First-principles data

interstitial H near the strained-Si0.5Ge0.5/Si(001) interface (pseudomorphic) (1.4 Å deep in Si0.5Ge0.5 (interface 1), coordination 1 Ge + 1 Si in charge state +1, 1 Si in charge state -1) was studied in HSE (remark: one site in one model; shallow levels aren't counted; its depth differs with its charge), where its stable charge with the Fermi level at the VBM of Si0.5Ge0.5 equals 1 e and its stable charge with the Fermi level at the CBM of Si0.5Ge0.5 equals -1 e.